Within r²SCAN, calcium yttrium sulfide (CaYS$_2$) in P4/nmm is found to have a surface energy of the lowest termination of the easiest face of 0.48 J/m².

the Ba-Ti-Rh compound BaTi$_2$Rh$_2$ in I4/mmm was studied in r²SCAN, where its surface energy of the lowest termination of the easiest face equals 0.07 J/m² and its work function of the lowest termination of the easiest face equals 2.04 eV.

LaRh2Ge2 in I4/mmm was studied in r²SCAN, where its surface energy of the lowest termination of the easiest face equals 0.99 J/m².

barium rhodium germanide (BaRh$_4$Ge$_3$) in P4/mmm was studied in r²SCAN, where its surface energy of the lowest termination of the easiest face equals 0.86 J/m².

actinium indium nitride (Ac$_3$InN) in Pm$\bar{3}$m was studied in r2SCAN+rVV10, where its surface energy of the lowest termination of the easiest face equals 0.73 J/m² and its work function of the lowest termination of the easiest face equals 2.72 eV.